compound & symmetry & experiment & theory & density [g/cm³] & energy above competing phases [meV/atom] & cohesive energy [eV/atom] \\
\hline
chalcopyrite silver gallium selenide & I$\bar{4}$2d & density = 5.7 g/cm³ (chalcopyrite, 298 K), cohesive energy = 3.651 eV per atom (mass spectrometry) & r²SCAN & 5.60 & -39 & 3.23 \\